{"formula": "non-crystalline In-Ga oxide of metal composition In:Ga = 1:2", "case": "O atom (bonded to 3 In and 1 Ga; 3.63 Å from the defect) at interstitial H (charge -1; as a hydroxyl; nearest metals Ga at 2.4 Å, Ga at 2.6 Å, In at 2.6 Å, Ga at 2.7 Å and In at 3.0 Å)", "xc": "r²SCAN", "remark": "not checked against measurements; a learned potential made the glass; metals trap two of the electrons, and in HSE06 such forms are almost never as stable as charge +1; without the cell's charged background, about 0.2 eV higher per unit of positive charge; with the core hole its sign may differ", "initial-state O 1s core-level binding energy shift relative to the O average in the defect-free film [eV]": 0.28, "change in the atom's initial-state O 1s binding energy on introducing the defect [eV]": 0.26}